We ran r²SCAN on substitutional Sb on the Cu site at the (111) intrinsic stacking fault in Cu [Fm3̄m, No. 225] (remark: this method missed its lab check) and found that its Δγ per 1% of sites (dilute random solution estimate) is -11.0 mJ/m².
We ran r²SCAN on P substituting for Re at the I2 intrinsic stacking fault on (0001) in Re [P6₃/mmc, No. 194] (remark: this method missed its lab check; the reference site may not be converged) and found that its Δγ per 1% of sites (dilute random solution estimate) is 36.7 mJ/m².
When substitutional W on the Au site at the (111) intrinsic stacking fault in Au [Fm3̄m, No. 225] is calculated with r²SCAN (remark: this method missed its lab check), the Δγ per 1% of sites (dilute random solution estimate) is 6.4 mJ/m².
We ran r²SCAN on Ti_Rh at the (111) CTB in Rh [Fm3̄m, No. 225] (remark: this method missed its lab check) and found that its Δγ per 1% of sites (dilute random solution estimate) is -8.4 mJ/m².
We ran r²SCAN on substitutional Mo on the Ir site at the (111) intrinsic stacking fault in Ir [Fm3̄m, No. 225] (remark: this method missed its lab check) and found that its Δγ per 1% of sites (dilute random solution estimate) is -22.4 mJ/m².
We ran r2SCAN (VASP) on Ge on Si's site at the extrinsic stacking fault on (111) in Si [Fd-3m] (charge 0) (remark: not checked against measurements; no larger than its uncertainty) and found that its Δγ per 1% of sites (dilute random solution estimate) is 0.0 mJ/m².
We ran r²SCAN on substitutional V solute on the Ag site at a coherent (111) twin boundary in Ag [Fm3̄m, No. 225] (remark: this method missed its lab check) and found that its Δγ per 1% of sites (dilute random solution estimate) is 0.7 mJ/m².
We ran r2SCAN (VASP) on Mo on Ru's site at the intrinsic stacking fault on (111) in Ru [Fm-3m] (remark: this method missed its lab check) and found that its Δγ per 1% of sites (dilute random solution estimate) is -4.7 mJ/m².
When Cu_Al at the (111) CTB in Al [Fm3̄m, No. 225] is calculated with r2SCAN (VASP) (remark: this method missed its lab check), the Δγ per 1% of sites (dilute random solution estimate) is 1.6 mJ/m².
We ran r2SCAN (VASP) on substitutional P on the Sb site at the (111) intrinsic stacking fault in aluminum antimonide AlSb [F4̄3m, No. 216] (net charge 0 e) (remark: not checked against measurements; no larger than its uncertainty) and found that its change in the fault energy per 1% of sites (of the Sb sites, estimated for a dilute random solution) is -0.1 mJ/m².
When Li substituting for Zr at the I2 intrinsic stacking fault on (0001) in Zr [P6₃/mmc, No. 194] is calculated with r²SCAN (remark: this method missed its lab check), the Δγ per 1% of sites (dilute random solution estimate) is -3.3 mJ/m².
We ran r²SCAN on substitutional Os on the Pt site at the (111) intrinsic stacking fault in Pt [Fm3̄m, No. 225] (remark: this method missed its lab check) and found that its Δγ per 1% of sites (dilute random solution estimate) is -1.4 mJ/m².
When Sb_P at the (111) CTB in gallium phosphide GaP [F4̄3m, No. 216] (rotation twin, q = 0) is calculated with r2SCAN (VASP) (remark: not checked against measurements; no larger than its uncertainty), the change in the fault energy per 1% of sites (of the P sites, estimated for a dilute random solution) is 0.0 mJ/m².
When Pt substituting for Ti at the I2 intrinsic stacking fault on (0001) in Ti [P6₃/mmc, No. 194] is calculated with r²SCAN (remark: this method missed its lab check; this method probably overstates the magnetism), the Δγ per 1% of sites (dilute random solution estimate) is -22.3 mJ/m².
When substitutional P on the As site at the (111) intrinsic stacking fault in gallium arsenide GaAs [F4̄3m, No. 216] (net charge 0 e) is calculated with r2SCAN (VASP) (remark: not checked against measurements; no larger than its uncertainty), the change in the fault energy per 1% of sites (of the As sites, estimated for a dilute random solution) is -0.1 mJ/m².
We ran r2SCAN (VASP) on W_Sc at the (111) CTB in Al₃Sc intermetallic [Pm3̄m, No. 221] (mirror-type twin boundary) (remark: not checked against measurements; the reference site may not be converged; no larger than its uncertainty) and found that its change in the fault energy per 1% of sites (of the Sc sites, estimated for a dilute random solution) is 0.0 mJ/m².